Within r2SCAN, a Ga atom (bonded to 4 O; 3.28 Å from the defect) at interstitial H (charge +1; as a hydroxyl; nearest metals In at 2.6 Å, Zn at 2.7 Å, Zn at 2.7 Å, Zn at 2.7 Å and Ga at 3.3 Å) in amorphous InGaZnO4 of low density (5.24 g/cm³) (remark: not checked against measurements; a learned potential made the glass; without the cell's charged background, about 0.2 eV higher per unit of positive charge; with the core hole its sign may differ) is found to have a ΔEB(Ga 1s, initial state) with respect to the pristine-film Ga average of 0.18 eV and an initial-state gallium 1s core-electron binding energy minus that of the same atom without the defect of 0.21 eV.